r2SCAN predicts that Ge2HoRh2 [I4/mmm] has an a-axis plasma energy of 3.5 eV and an ωp (E ∥ c) of 5.3 eV.

r2SCAN gives Ho2PbPd2 [P4/mbm] an unscreened plasma energy ħω_pl of 4.4 eV, an rms Fermi velocity of 0.59 ×10⁶ m/s, a N(EF) for both spins of 0.48 per eV per atom, an electron–phonon coupling constant λ of 0.40, a transport electron-phonon coupling constant of 0.45 and a λtr-weighted median phonon energy of 8.9 meV.